Computed values

compound; symmetry; case; functional; remark; result
CoCr8; #139; (001) biaxial strain, ε = +4.5%; PBEsol+DMFT; -; "largest paramagnetic-state d-shell local moment at long times 0.999 Bohr magnetons; max. d-shell μ_inst 2.074 Bohr magnetons"
Al4Pd5Sc; #123; -; HSE06; -; DOS within ~0.2 eV of EF 0.337 states/eV per atom
CdO6Sc2Si; #146; -; r2SCAN; doubtful; mh* (harmonic average over directions) 3.498 m₀
cubic Ba2BiTaO6; Fm-3m; -; PBEsol; -; mh* (harmonic average over directions) 0.354 m₀
CoGe; #194; -; PET-OMat-S (machine-learned potential); -; cell volume per atom 14 Å3/atom
Ag8Nb; #139; -; r2SCAN; -; formation energy per atom 0.2 eV/atom
AgAu3Cu3; #107; -; MACE-MPA-0 (machine-learned potential); -; formation energy per atom 0.0 eV/atom
ordered W1.5Mo0.5Si; #42; -1% axial strain in the [100] direction; PBEsol; -; "DOS within ~0.2 eV of EF 0.623 states/eV per atom; strain energy per atom 1.591 meV atom⁻¹; applied uniaxial stress (σ > 0 for tension) -3.393 GPa"
ordered In0.25Ga0.375Al0.375As; #156; -; r2SCANh; -; theoretical smallest valence-to-conduction band gap at the same k-point 1.257 eV
CuI6Na; #2; -; PBEsol; -; formation energy per atom -0.5 eV/atom
InPtU; #189; ε_biax = +4.5% in the (10-10) plane, all other strains zero; PBEsol; -; "DOS within ~0.2 eV of EF 2.457 states/eV per atom; spin polarization P close to the Fermi level 78.04 %; largest on-site spin moment 2.107 Bohr magnetons; strain energy per atom 69.66 meV atom⁻¹; mean biaxial stress (tension positive) 10.25 GPa"
ordered Nb0.375Ta0.625; #123; -; BLYP; doubtful: it includes the strain energy of another functional's geometry; formation energy per atom 0.0 eV/atom